DFT results

formula, symmetry, case, theory, result
Mn3AuN, P-4m2, -3% biaxial strain in the (110) plane, PBEsol, optical reflectance for 589 nm light 56.26 %; optical constant n at 589 nm 3.440; k at 589 nm 3.427; optical constant n at 193 nm 1.563; k at 193 nm 2.329
IrRh2Pt12, I4/m, under 20 GPa, OFR2, optical reflectance for 589 nm light 78.71 %; k at 589 nm 5.456; optical constant n at 193 nm 1.027; k at 193 nm 1.490